First-principles data

monoclinic Y2HfGeO7 (No. 8), at a pressure of 10 GPa by DFT-LDA -> computed lowest direct band-gap energy E_dir 2.593 eV
hexagonal CdBi2 (No. 191) by GGA-PBE -> crystal density 9.578 g/cc, mean nearest-neighbour distance 3.283 Å, lattice parameter a 5.654 Å, cell parameter along the c axis 3.321 Å, mean distance d_avg of the 14 nearest atoms from the Cd site 3.614 Å
SnSi4 (R-3m), -2.4% biaxial strain in the (10-10) plane by GGA-PBE -> V/N 22.4 Å³/atom
Co3Fe (P-6m2) by GGA-PBE -> V/N 11.1 Å³/atom